Simulation summary

## reactant complex of the gas-phase silylation Cu(iPr-amd) + SiHCl3 → Cu(SiCl3) + HiPr-amd, singlet; HiPr-amd: N,N'-diisopropylacetamidine, iPr-amd: N,N'-diisopropylacetamidinate
PW6B95-D3(BJ)//ωB97X-D3(BJ) results
remark: not checked against measurements
H(298 K) − ΣH(free reactants, 298 K): -85.1 kJ/mol

## gas-phase MoOF₄···Zn(C₂H₅)₂ adduct formed prior to ligand exchange to MoO(C₂H₅)F₃ and Zn(C₂H₅)F, singlet state
PBE0-D3(BJ)//ωB97X-D3(BJ) results
remark: not checked against measurements
H(298 K) − ΣH(free reactants, 298 K): -20.8 kJ/mol

## an intermediate of the gas-phase oxidative addition RuCl2(CO)2 + N2H4 → Ru(NH2)2Cl2(CO)2, singlet, with both the old and the new bonds
PW6B95-D3(BJ)//ωB97X-D3(BJ) results
remark: not checked against measurements
H(298 K) − ΣH(free reactants, 298 K): -192.9 kJ/mol

## the reactant complex of the gas-phase reaction Hf(N(CH3)2)4 + C6H5OH → Hf(OC6H5)(N(CH3)2)3 + HN(CH3)2, singlet; second reactant: a molecular model of a phenolic hydroxyl; surface modeled: an oxidised carbon mask, or a resist
ωB97M-V//ωB97X-D3(BJ) results
remark: not checked against measurements
H(298 K) − ΣH(free reactants, 298 K): -43.7 kJ/mol

## intermediate of the gas-phase ligand exchange Ta((CH3)3CN)(N(CH3)2)3 + BCl3 → Ta((CH3)3CN)(N(CH3)2)2Cl + BCl2N(CH3)2, singlet state, after bond formation but before bond cleavage
PW6B95-D3(BJ)//ωB97X-D3(BJ) results
remark: not checked against measurements
H(298 K) − ΣH(free reactants, 298 K): -177.4 kJ/mol

## intermediate in the gas-phase ligand metathesis ReF₆ + BH₃ → ReHF₅ + BH₂F, doublet, old and new bonds simultaneously present
ωB97M-V//ωB97X-D3(BJ) results
remark: not checked against measurements; strong spin-orbit coupling is left out
H(298 K) − ΣH(free reactants, 298 K): -49.7 kJ/mol

## reactant complex of the gas-phase abstraction Pt(MeCp)(CH3)3 + CF3 → Pt(cyclo[C(CH2)CHCHCHCH])(CH3)3 + CHF3, multiplicity = 2
PW6B95-D3(BJ)//ωB97X-D3(BJ) results
remark: not checked against measurements
H(298 K) − ΣH(free reactants, 298 K): -4.7 kJ/mol

## gas-phase adduct of SnCl₄ with CH₃CH₂OH preceding protonolysis to Sn(CH₃CH₂O)Cl₃ and HCl, singlet state
r2SCAN-D4//ωB97X-D3(BJ) results
remark: not checked against measurements
H(298 K) − ΣH(free reactants, 298 K): -43.6 kJ/mol

## reactant complex of the gas-phase ligand exchange Pt(CH3)2(cod) + Al(C2H5)3 → Pt(C2H5)(CH3)(cod) + Al(C2H5)2(CH3), singlet; cod: 1,5-cyclooctadiene
ωB97M-V//ωB97X-D3(BJ) results
remark: not checked against measurements
H(298 K) − ΣH(free reactants, 298 K): -51.8 kJ/mol

## gas-phase adduct of IrCl₃ with H₂O₂ preceding protonolysis to Ir(OOH)Cl₂ and HCl, S = 1
r2SCAN-D4//ωB97X-D3(BJ) results
remark: not checked against measurements; strong spin-orbit coupling is left out
H(298 K) − ΣH(free reactants, 298 K): -104.8 kJ/mol

## the product complex of the gas-phase ligand exchange MoO2(acac)2 + SiH2Cl2 → MoO2(acac)Cl + SiH2ClOC(CH3)(CHC(CH3)(O)), singlet; acac: acetylacetonate
PW6B95-D3(BJ)//ωB97X-D3(BJ) results
remark: not checked against measurements
H(298 K) − ΣH(free reactants, 298 K): -42.1 kJ/mol

## pre-reaction complex for the gas-phase abstraction reaction GaF₃ + GeH₃ → GaF₂ + GeH₃F, multiplicity = 2
r2SCAN-D4//ωB97X-D3(BJ) results
remark: not checked against measurements
H(298 K) − ΣH(free reactants, 298 K): -57.1 kJ/mol

## the reactant complex of the gas-phase ligand exchange AlH2Cl + BH3 → AlH3 + BH2Cl, singlet
PW6B95-D3(BJ)//ωB97X-D3(BJ) results
remark: not checked against measurements
H(298 K) − ΣH(free reactants, 298 K): -168.4 kJ/mol

## reactant complex of the gas-phase protolysis ScCp2Cl + CH3CH2OH → Sc(CH3CH2O)Cp2 + HCl, singlet state
r2SCAN-D4//ωB97X-D3(BJ) results
remark: not checked against measurements
H(298 K) − ΣH(free reactants, 298 K): -81.8 kJ/mol

## gas-phase adduct of SiH₂FN(CH₃)₂ with HF preceding protonolysis to SiHF₂N(CH₃)₂ and H₂, singlet state
ωB97M-V//ωB97X-D3(BJ) results
remark: not checked against measurements
H(298 K) − ΣH(free reactants, 298 K): -30.3 kJ/mol

## reactant complex of the gas-phase abstraction Ir(Me-amd)(CO)2 + Cl → Ir(CH3NC(CH3)NCH2)(CO)2 + HCl, doublet; Me-amd: N,N'-dimethylacetamidinate
ωB97M-V//ωB97X-D3(BJ) results
remark: not checked against measurements
H(298 K) − ΣH(free reactants, 298 K): -187.8 kJ/mol